Calculated properties

DFT (r2SCAN) predicts that aluminium nitride (P6_3mc, #186) (wurtzite-type, uniaxial tension along [2-1-10] superimposed on a constant 4 GPa hydrostatic pressure, other stresses relaxed, stress and strain excluding the hydrostatic preload) (remark: not checked against measurements) has a theoretical tensile strength, taken at the first true-stress peak of 34.4 GPa and an engineering tensile strain at peak stress of 15 %.
DFT (PBEsol) gives nickel monoaluminide (Pm-3m, #221) (uniaxial tension along [111] superimposed on a constant hydrostatic pressure of 8 GPa, other stress components relaxed, stress and strain relative to the hydrostatic state) (remark: not checked against measurements; in r2SCAN an instability sets in before the peak) a theoretical tensile strength, taken at the first true-stress peak of 28.5 GPa and an engineering tensile strain at peak stress of 25 %.
RPBE gives elemental silicon (Fd-3m, #227) (under uniaxial tension along [100], all other stress components relaxed) (remark: the same calculation in r2SCAN missed its lab check) a theoretical tensile strength, taken at the first true-stress peak of 25.9 GPa.
DFT (PBEsol) predicts that gallium(III) arsenide (F-43m, #216) (under uniaxial tension along [111], all other stress components relaxed) (remark: the same calculation in r2SCAN missed its lab check) has a theoretical tensile strength, taken at the first true-stress peak of 12.9 GPa.
DFT (PBEsol) gives Ge (Fd-3m) (under a constant hydrostatic tension of 2 GPa, in tension along [100], other stresses relaxed, stress and strain counted from the hydrostatic state) (remark: not checked against measurements) a theoretical tensile strength, taken at the first true-stress peak of 14.1 GPa and an engineering tensile strain at peak stress of 25 %.
RPBE gives ruthenium metal (Fm-3m, #225) (under uniaxial tension along [100], all other stress components relaxed) (remark: the same calculation in r2SCAN missed its lab check; in r2SCAN an instability sets in before the peak) a theoretical tensile strength, taken at the first true-stress peak of 44.0 GPa.
DFT (PBEsol) gives barium titanium oxide (P4mm, #99) (tetragonal perovskite structure, in tension along [110], other stresses relaxed) (remark: the same calculation in r2SCAN missed its lab check; in r2SCAN the structure is unstable, or nearly so, even before it's strained; another distortion may set in much earlier; earlier instabilities weren't tested) a theoretical tensile strength, taken at the first true-stress peak of 49.9 GPa.
RPBE predicts that MoSi2 (I4/mmm) (C11b structure, under a constant hydrostatic pressure of 4 GPa, in tension along [001], other stresses relaxed, stress and strain counted from the hydrostatic state) (remark: not checked against measurements; in r2SCAN an instability sets in before the peak) has a theoretical tensile strength, taken at the first true-stress peak of 36.8 GPa and an engineering tensile strain at peak stress of 20 %.
DFT (r2SCAN) gives carbon (Fd-3m, #227) (uniaxial tension along [111] superimposed on a constant hydrostatic pressure of 8 GPa, other stress components relaxed, stress and strain relative to the hydrostatic state) (remark: not checked against measurements) a theoretical tensile strength, taken at the first true-stress peak of 94.5 GPa and an engineering tensile strain at peak stress of 13.8 %.
DFT (r2SCAN) gives wolfram (Im-3m, #229) (under uniaxial tension along [100], all other stress components relaxed) (remark: this method missed its lab check) a theoretical tensile strength, taken at the first true-stress peak of 32.5 GPa and a σ_ideal/E of 0.071.
RPBE predicts that Si substituting for Mo at the Σ3 (111)[1-10] symmetric tilt grain boundary in bcc Mo (0.17 nm² of boundary per Si atom, tensile test along the boundary normal at T = 0 K, in-plane lattice constants held fixed, 30-site bicrystal, shortest in-plane dimension 4.5 Å, boundary separation 14 Å) (remark: not checked against measurements; usually a few % past an instability) has an ideal tensile strength σ_max (peak normal stress) of 26.3 GPa.
DFT (PBEsol) predicts that metallic rhodium (Fm-3m, #225) (under uniaxial tension along [210], all other stress components relaxed) (remark: the same calculation in r2SCAN missed its lab check) has a theoretical tensile strength, taken at the first true-stress peak of 24.1 GPa.
DFT (PBEsol) gives GaP (F-43m) (in tension along [111], other stresses relaxed) (remark: the same calculation in r2SCAN missed its lab check) a theoretical tensile strength, taken at the first true-stress peak of 16.1 GPa.
DFT (PBEsol) predicts that cobalt disilicide (Fm-3m, #225) (CaF2 structure, [100] tensile test at a constant negative hydrostatic pressure of magnitude 2 GPa, other stresses relaxed, stress and strain zeroed at that pressure) (remark: not checked against measurements; in r2SCAN an instability sets in before the peak) has a theoretical tensile strength, taken at the first true-stress peak of 39.1 GPa and an engineering tensile strain at peak stress of 55 %.
DFT (r2SCAN) predicts that a perfect crystal of CsCl-type IrAl (pulled normal to (111) at 0 K with the lateral lattice held and no shear, in its smallest cell, which allows no slip) (remark: not checked against measurements) has an ideal tensile strength σ_max (peak normal stress) of 36.6 GPa.
HSE06 on r²SCAN geometries predicts that SiO2 (P3121) (α-quartz structure, in tension along [10-1-1], other stresses relaxed) (remark: the same calculation in r2SCAN missed its lab check; the functionals may not fail in the same way; the indices depend on the axes' setting, which may be turned 180° about c from the usual one) has an ideal tensile strength estimated at the r2SCAN peak strain of 3.61 GPa.
r²SCAN+rVV10 predicts that tungsten(IV) selenide (P6_3/mmc, #194) (2H structure, tensile strain applied along [0001], other strain components free to relax) (remark: this method missed its lab check) has a theoretical tensile strength, taken at the first true-stress peak of 1.71 GPa and a σ_ideal/E of 0.036.
RPBE gives indium(III) phosphide (F-43m, #216) (uniaxial tension along [111] superimposed on a constant hydrostatic pressure of 4 GPa, other stress components relaxed, stress and strain relative to the hydrostatic state) (remark: not checked against measurements; in r2SCAN an instability sets in before the peak) a theoretical tensile strength, taken at the first true-stress peak of 14.1 GPa and an engineering tensile strain at peak stress of 18.8 %.
RPBE predicts that the Σ7 (321)[-111] symmetric tilt grain boundary in fcc Al (cutoff 450 eV, 52-site bicrystal, shortest transverse dimension 4.9 Å, GBs spaced 14 Å, strained in tension along the normal at 0 K with transverse lattice vectors frozen) (remark: not checked against measurements; usually a few % past an instability) has an ideal tensile strength σ_max (peak normal stress) of 8.1 GPa.
DFT (PBEsol) gives purple gold (Fm-3m, #225) (CaF2-type, under uniaxial tensile stress along [111]) (remark: the same calculation in r2SCAN missed its lab check) a theoretical tensile strength, taken at the first true-stress peak of 15.6 GPa.
DFT (PBEsol) predicts that Ir (Fm-3m) (under a constant hydrostatic tension of 2 GPa, in tension along [100], other stresses relaxed, stress and strain counted from the hydrostatic state) (remark: not checked against measurements; in r2SCAN an instability sets in before the peak) has a theoretical tensile strength, taken at the first true-stress peak of 51.6 GPa and an engineering tensile strain at peak stress of 25 %.
DFT (PBEsol) predicts that an ordered alloy with In on 1 of 4 Ga sites in GaN (P63mc) (wurtzite structure, neutral Ga3InN4 cell of symmetry P3m1, In fills whole (0001) planes, in tension along [0001], other stresses relaxed) (remark: not checked against measurements; earlier instabilities weren't tested) has a theoretical tensile strength, taken at the first true-stress peak of 31.1 GPa, an engineering tensile strain at peak stress of 14.3 % and a change in ideal tensile strength relative to the pure host of -7.3 %.
DFT (r2SCAN) predicts that copper (Fm-3m, #225) (uniaxial tension along [100] superimposed on a constant hydrostatic pressure of 8 GPa, other stress components relaxed, stress and strain relative to the hydrostatic state) (remark: not checked against measurements; in r2SCAN an instability sets in before the peak) has a theoretical tensile strength, taken at the first true-stress peak of 35.9 GPa and an engineering tensile strain at peak stress of 40 %.
DFT (PBEsol) predicts that LiNbO3 (R3c) (LiNbO3-type structure, in tension along [10-11], other stresses relaxed) (remark: the same calculation in r2SCAN missed its lab check; the structure may change to another form before the highest stress; in r2SCAN an instability sets in before the peak) has a theoretical tensile strength, taken at the first true-stress peak of 11.6 GPa.
DFT (PBEsol) gives RuAl (Pm-3m) (under a constant hydrostatic tension of 2 GPa, in tension along [100], other stresses relaxed, stress and strain counted from the hydrostatic state) (remark: not checked against measurements) a theoretical tensile strength, taken at the first true-stress peak of 22.7 GPa and an engineering tensile strain at peak stress of 15 %.